When magnesium germanium arsenide (MgGeAs<sub>2</sub>) in I-42d (pressurized to 2 GPa) is calculated with HISS+SOC, the calculated minimum direct band gap is 1.985 eV.

When Au<sub>2</sub>BrI in P4<sub>2</sub>cm is calculated with TASK, the calculated energy band gap is 2.01 eV.